Computed values

DFT (r2SCAN) gives an O atom (bonded to 1 In and 2 Ga; 3.63 Å from the defect) at interstitial H (charge -1; as a hydroxyl; nearest metals Zn at 2.6 Å, In at 2.7 Å, Ga at 3.4 Å, Ga at 3.5 Å and Zn at 3.6 Å) in underdense amorphous InGaZnO₄ of density 5.24 g/cm³ (remark: such values missed their lab check; a learned potential made the glass; metals trap two of the electrons, and in HSE06 such forms are almost never as stable as charge +1; includes a lasting rearrangement of the glass) a NQCC C_Q for ¹⁷O of 4.65 MHz and an electric field gradient asymmetry parameter of 0.20.

r²SCAN+rVV10 gives the (0001) surface of MoSe2 (P63/mmc) (2H polytype, 26.2 Å slab, relaxed in the 1×1 cell, cut between atomic planes 3.24 Å apart, with Se outermost on both sides, for the Mo atom 1.66 Å below the outermost atom) an outward relaxation relative to the bulk-terminated position of 0.00 Å, a magnitude of the lateral shift from the unrelaxed bulk position of 0.00 Å, a Bader effective charge Q of 1.04 e and a minimum Mo-Se distance of 2.529 Å.

hybrid DFT (HSE06) gives In(Si)-Crᵢ in diamond cubic elemental silicon (charge +1, spin 2, about Cs symmetry, nucleus: Si with 4 Si at 2.32 to 2.42 Å and 1 Cr at 2.52 Å, 2.52 Å from the atom with the most spin, mean of 2 alike) a site spin magnetisation (Voronoi-cell integration) of 0.060 electrons, a net s-electron spin within the atom's projector augmented-wave sphere of -0.003 electrons, an integrated p spin density inside the atomic PAW sphere of 0.007 electrons and a N_d↑ − N_d↓ in the atom's PAW sphere of 0.007 electrons.

HSE06 ΔSCF on r²SCAN+rVV10 geometries gives a Se atom (in C5H14OSbSeSi; bonded to Si and Sb) of the adsorbed product of the step O-Sb(OEt)2* + Se(SiMe3)2 → O-Sb(OEt)(Se(SiMe3))* + SiMe3(OEt) (earlier: Sb(OEt)3 binds at O-H and loses OEt as EtOH) on α-cristobalite SiO2(101) with 4.9 single silanols per nm² (coverage 0.61 per nm²) (remark: not checked against measurements; the product may have lower forms; less sure, as electrons probably drifted into a level that the hole pulls down) a core-level Se 3d5/2 binding-energy shift (relative to Se bonded to 2 Si in gaseous Se(SiMe3)2) of 0.00 eV.

optB88-vdW//rev-vdW-DF2 gives the reaction Zr(CH3O)(MeCp)2(CH3)* → Zr(cyclo[C(CH2)CHCHCHCH])(CH3O)(MeCp)(CH3)* + H* on Al-terminated D023-ZrAl3(110) (remark: this method puts whole depositions too far uphill) a reaction energy with each species adsorbed separately of -0.03 eV.

r²SCAN on HSE06 geometries predicts that P on Si's site next to Ti on Hf's site in HfSiO4 (I41/amd) (charge -3, spin 1, about C1 symmetry, nucleus: Ti with 7 O at 2.10 to 2.44 Å, part of the defect and with the most spin) has a site spin magnetisation (Voronoi-cell integration) of 1.677 electrons.

DFT (r2SCAN) gives a Zn atom (with a share of the trapped electrons; neighbours O at 1.93, 2.00 and 2.05 Å; nearest metal Zn at 2.59 Å; 1.72 Å from the defect) at an O vacancy (charge 0; the missing O was bonded to 1 In and 3 Zn; nearest metals Zn at 1.7 Å, Zn at 1.7 Å, Zn at 1.7 Å, In at 2.5 Å and In at 3.4 Å) in amorphous indium zinc oxide with an atomic In:Zn ratio of 1:5 (remark: a learned potential made the glass) a defect-induced increase in the s-electron population of the atom's sphere of 0.06.

r²SCAN+rVV10 gives a freestanding ZrO₂ membrane with (111) faces and 6 cation layers, derived from the monoclinic P21/c polymorph (bare, doped with 2 N for O and 1 O vacancy per 49 Å² cell, dopants in the second cation layer) (remark: not checked against measurements; includes a lasting rearrangement of the host; includes a move of the O vacancy to the surface) a nitrogen incorporation energy with uptake of NH₃ and release of H₂O of 2.866 eV per N and an E_vac offset change vs. undoped film (dopant-side face − far face) of -0.68 eV.

ωB97X-D3(BJ) predicts that the bimolecular gas-phase exchange InHF₂ + AlH₃ → InH₂F + AlH₂F has a new In–H bond length in the first product of 1.70 Å, a MBO of the newly formed In–H bond in product 1 of 0.95, a Hirshfeld charge of In in the first product of 0.63 e, a new Al–F bond length in the second product of 1.66 Å, a Mayer bond order between the newly bonded Al and F atoms in the second product of 1.08 and a Hirshfeld charge at the Al center of the second product of 0.61 e.

PBEsol on HSE06 geometries predicts that Al(C)-V(C) in diamond (carbon) (charge -2, spin 1/2, about C2h symmetry, nucleus: C with 3 C at 1.51 to 1.53 Å and 1 Al at 2.00 Å, 2.72 Å from the atom with the most spin, mean of 2 alike) (remark: not a gapped ground state in this method) has an A_iso(¹³C) of 12.3 MHz, a dipolar ¹³C hyperfine coupling constant T (A∥ = a_iso + 2T) of -2.05 MHz and a site spin magnetisation (Voronoi-cell integration) of 0.036 electrons.

HSE06 ΔSCF predicts that an added Cl atom (bonded to 1 Si at 2.06 Å; 0.5 Å into the amorphous SiO2 from the interface) at a Si dangling bond (backed by three Si) with added Cl (charge 0; 0.4 Å into the Si from the interface) in a stack of nitrided SiO₂ on (001) silicon (remark: atoms' shifts narrowly missed their lab check; one small model of the interface) has a Si-VBM-referenced Cl 2p3/2 binding energy E_b with single-line calibration to experiment of 198.35 eV.

DFT (PBEsol) predicts that the isolated Fe adatom on Pt(111) at an A step (square microfacet) (remark: the same calculation in r2SCAN+rVV10 missed its lab check on barriers) has an E_a for hopping on the upper terrace of 0.218 eV, a step-edge diffusion barrier (hopping along the step's foot) of 0.862 eV, an interlayer hopping barrier E_a, upper step edge → lower terrace of 0.568 eV, an additional step-edge barrier for hopping down, taken as descent saddle energy minus terrace saddle energy of 0.242 eV, an energy barrier for an adatom at the upper step edge to descend by exchange with a step-edge atom of 0.374 eV and a Schwoebel barrier for exchange at the step edge (descent saddle less terrace saddle) of 0.048 eV.

LAK on r²SCAN geometries predicts that a Zn atom (bonded to 3 O at 1.87 to 1.96 Å) in amorphous gallium zinc oxide with an atomic Ga:Zn ratio of 1:2 (quenched, defect-free, sample ID 5) (remark: such values missed their lab check; a learned potential made the glass) has a ⁶⁷Zn quadrupole coupling C_Q (eQV_zz/h) of 49.1 MHz.

r²SCAN-D4//ωB97X-D3(BJ) gives the gas-phase ion-pair formation e⁻ + MoCl3(NCMe)2 → MoCl3(NCMe)⁻ (rearranged) + MeCN⁺ + e⁻ (NCMe: acetonitrile) (remark: not checked against measurements) a thermochemical threshold E_th(0 K) of 10.21 eV.

HSE06//r²SCAN+rVV10 predicts that hydroxylated α-Al2O3(1-102), with 4.1 terminal OH and 4.1 bridging OH per nm², after replacing 5.8 OH per nm² by Br (1.22 nm² supercell) (remark: a rebuilt layer, which a real surface needn't reach; the starting surface has a lower form) has a highest occupied energy level in the top half of the slab with respect to vacuum of -7.84 eV and a vacuum-referenced CBM projected on the upper half of the slab of -2.59 eV.

hybrid DFT (HSE06) gives V_O + 2 N (replacing 2 O beside the vacancy) near the a-InGaZnO₄/a-SiO₂ interface (model no. 2) (at a depth of 0.5 Å in amorphous InGaZnO₄ from interface 2) (remark: one site in one model; involves a charge at which two N have bonded as N2 or its anion; the defect moves or rebonds away from this site; a nearby site is lower; a lower state of another sort isn't counted; includes a wider rearrangement of the stack; an unsure charge correction; this method missed its lab check) an ε(+5/+3) − E_VBM, a-InGaZnO₄ of 1.49 eV.

ωB97X-D3(BJ) gives the transition state of the gas-phase protolysis Sn(N(CH3)2)4 + N2H4 → Sn(N(CH3)2)3(NH2NH) + HN(CH3)2 (singlet-state reaction) a modulus of the imaginary frequency ω‡ of 1250 1/cm and a sum of Hirshfeld charges on the atoms of the first reactant of 0.05 e.

DFT (r2SCAN) gives Hf at the Rh Σ3 (112)[11̄0] symmetric tilt GB (fcc) (most open Rh substitutional site, solute coverage 1/0.71 nm⁻²) (remark: this method missed its lab check) a dopant or impurity segregation energy, bulk Rh substitutional site as zero (negative if trapped) of -0.21 eV.

r²SCAN ΔSCF on r²SCAN+rVV10 geometries predicts that a C atom (in C5HF6O2; bonded to O and 2 C; one of 2 alike) of reacted hexafluoroacetylacetone (enol) (split into C5HF6O2 (on Hf) and H (on O)) on hydroxylated monoclinic HfO₂ (001) facet with 7.6 μ-OH groups per nm² (adsorbate coverage of 0.95 per nm²) (remark: not checked against measurements; other products may be lower; less sure, as electrons probably drifted into a level that the hole pulls down) has a core-level C 1s binding-energy shift (relative to C bonded to O and 2 C in gaseous Hhfac, a mean over 2 such atoms) of -1.86 eV and a final-state (screening) part of the C 1s shift (relative to C bonded to O and 2 C in gaseous Hhfac, a mean over 2 such atoms) of -1.22 eV.

optB86b-vdW on r²SCAN geometries predicts that Pt impurity in RuSi (ruthenium monosilicide) (Pm3̄m, #221) (rich limits from the elemental reference phases or the onset of spontaneous vacancy formation, neglecting secondary compound phases) (remark: the same calculation in r2SCAN missed its lab check; this route is in doubt) has a Ru-rich equilibrium activation enthalpy of diffusion via V_Si, with its most stable site as the zero of energy of 3.33 eV and a Si-rich equilibrium activation enthalpy of diffusion via V_Si, with its most stable site as the zero of energy of 5.13 eV.

DFT (PBEsol) gives Cl diffusion along the Σ5 (310)[001] symmetric tilt grain boundary in bcc W (remark: the same calculation in r2SCAN missed its lab check) a substitutional chlorine energy relative to the most stable chlorine state there of 0.00 eV and a Cl interstitial(cy) energy relative to the Cl ground-state configuration there of 0.13 eV.

transition-state theory on r²SCAN+rVV10 gives one triplet O2 molecule in Y₂Si₂O₇ (amorphous) (at the bottleneck of one simulation cell, centered 1.76 Å from the nearest atom of the unperturbed glass, shortest guest–host contact O···O 2.29 Å) (remark: not checked against measurements; a learned potential made the glass; the search can miss sites where the gas takes an electron or reacts; what the saddle joins is unconfirmed; the top is approximate, as no saddle converged; uncertain by an order of magnitude or more; a real film may be far more permeable) a base-10 logarithm of the gas permeability of that cell in mol/(m·s·Pa) at 25 °C in the dilute limit of -49.5, a base-10 logarithm of the gas permeability of that cell in mol/(m·s·Pa) at 200 °C in the dilute limit of -37.0, a base-10 logarithm of the gas permeability of that cell in mol/(m·s·Pa) at 400 °C in the dilute limit of -30.6 and a base-10 logarithm of the gas permeability of that cell in mol/(m·s·Pa) at 900 °C in the dilute limit of -24.1.

transition-state theory with Eckart tunneling on r²SCAN-D4//ωB97X-D3(BJ) gives Cu(Me-amd)(g) + O(g) → Cu(CH₃NC(CH₃)NCH₂)(g) + OH(g) (Me-amd: N,N'-dimethylacetamidinate) (remark: not checked against measurements; in ωB97M-V at 300 °C it's limited by collisions, so only an upper bound; overstated, as the saddle lies below the reactants; the pair may be trapped as a complex) a log10 k at 100 °C (high-pressure limit, k in cm³ molecule⁻¹ s⁻¹) of -9.2, a log10 k at 200 °C (high-pressure limit, k in cm³ molecule⁻¹ s⁻¹) of -9.2, a log10 k at 300 °C (high-pressure limit, k in cm³ molecule⁻¹ s⁻¹) of -9.1 and a log10 k at 400 °C (high-pressure limit, k in cm³ molecule⁻¹ s⁻¹) of -9.1.

hybrid DFT (HSE06) predicts that Ge(Al)-V(Al) in wurtzite aluminium nitride (charge +1, spin 3/2, about Cs symmetry, nucleus: N with 1 Ge at 1.81 Å and 2 Al at 1.85 Å, 3.41 Å from the atom with the most spin) has an integrated p spin density inside the atomic PAW sphere of 0.109 electrons.

r²SCAN+rVV10 predicts that copper cluster (n = 6) on a bare GaAs(110) substrate (lowest total energy among the structures sampled, no cluster-surface reaction) (remark: this method missed its lab check; an atom lies within the surface; includes a change of depth between the clusters; a larger cell may hold a lower, longer shape; rests on an intact structure that is metastable against reacting with the surface) has a binding energy relative to separate adsorbed clusters of 4 and 2 atoms (positive if bound) of 0.35 eV and a binding energy relative to separate adsorbed clusters of 3 and 3 atoms (positive if bound) of 1.21 eV.

PBE0-D3(BJ)/SMD//B3LYP-D4 gives Ge–Si bond oxidation by aqueous H₂O₂/HCl in the Ge(SiH₃)₂(OH)-SiH₃ cluster model of SiGe (multi-step oxidation pathway, 3 extra explicit waters, 1 mol L⁻¹ pre-associated etchant) (remark: this method missed its lab check) a G(product complex) − G(separated reactants) at 25 °C of -424.9 kJ/mol.

DFT (r2SCAN) gives an O atom (bonded to 4 In; 3.78 Å from the defect) at an O vacancy (charge 0; the missing O was bonded to 3 In; nearest metals In at 1.6 Å, In at 1.8 Å, In at 2.3 Å, Ga at 3.6 Å and In at 3.8 Å) in amorphous In-Ga oxide (In:Ga = 3:1) (remark: not checked against measurements; a learned potential made the glass; with the core hole its sign may differ) an initial-state O 1s binding energy relative to the average for oxygen in the defect-free film of 0.10 eV and an O 1s binding energy shift in the initial-state approximation, relative to the same atom without the defect of 0.06 eV.

hybrid DFT (HSE06) gives Se on O's site in β-Ga2O3 (C2/m) (charge +3, spin 1/2, on the O site with 3 Ga at a mean 1.91 Å, about C1 symmetry, nucleus: O with 1 Se at 1.78 Å and 2 Ga at 1.96 to 2.21 Å, 1.78 Å from the atom with the most spin) (remark: this charge is never the stable one) an integrated p spin density inside the atomic PAW sphere of 0.060 electrons.

r²SCAN+rVV10 predicts that Y,Ta-codoped polar orthorhombic Hf₀.₅Zr₀.₅O₂ (Pca2₁) with 6.25% Y and 6.25% Ta on the cation sites (in-plane lattice fixed to the polar phase's (001) plane at +2% biaxial strain, most stable orientation of this phase, one Hf₁₄Zr₁₄Y₂Ta₂O₆₄ special quasirandom structure) has a Ta effective coordination number of 6.3, a mean bond distance of Ta to its bonded neighbours of 2.043 Å, an O effective coordination number of 3.3 and a mean bond distance of O to its bonded neighbours of 2.142 Å.

PBEsol on HSE06 geometries predicts that an O vacancy (charge +2; 0.8 Å into the amorphous Al2O3 from the interface; nearest its centre are In at 2.5 Å, Al at 2.9 Å and O at 2.9 Å) in a stack of Al₂O₃ film on a cation-terminated (001) In₀.₅Ga₀.₅As substrate (remark: atoms' shifts narrowly missed their lab check; one small model of the interface; the alloy is an ordered stand-in; atoms move off their sites) has a defect-induced initial-state ΔE_B(O 1s) for one atom at a distance of 3.3 Å from the defect center of 0.42 eV, a defect-induced initial-state ΔE_B(O 1s) for one atom at a distance of 3.4 Å from the defect center of 0.56 eV, a defect-induced initial-state ΔE_B(O 1s) for one atom at a distance of 3.7 Å from the defect center of 0.50 eV, a defect-induced initial-state ΔE_B(As 3d) for one atom at a distance of 3.7 Å from the defect center of 0.50 eV, a defect-induced initial-state ΔE_B(As 3d) for one atom at a distance of 3.8 Å from the defect center of 0.52 eV and a defect-induced initial-state ΔE_B(Al 2p) for one atom at a distance of 3.9 Å from the defect center of 0.88 eV.

TASK on r²SCAN geometries predicts that Pb-doped In₂O₃ (Ia-3, 4.8×10²⁰ cm⁻³, 1.56% of In sites substituted) (ordered array of neutral impurities, 6 nearest-neighbor O, pure host's r2SCAN lattice, local symmetry 2, spin-orbit coupling neglected) (remark: not checked against measurements; another form is close in energy, and other methods may prefer it; its carriers are neither clearly free nor bound; the conduction band edge is ill-defined) has an E(lowest split CBM level, doped) − E_CBM(undoped) of -0.238 eV, a spectral weight of the lowest level of the split conduction band edge of 82 %, an E(2nd-lowest split CBM level, doped) − E_CBM(undoped) of 0.811 eV and a spectral weight (split conduction band edge, 2nd-lowest level) of 17 %.

B2GP-PLYP-D3(BJ)//ωB97X-D3(BJ) predicts that the gas-phase dissociative ionization e⁻ + Hf(OMe)4(thf) → Hf(OMe)3(thf) + OCH3⁺ (rearranged) + 2 e⁻ (thf: tetrahydrofuran) (remark: not checked against measurements) has a thermochemical threshold E_th(0 K) of 12.35 eV.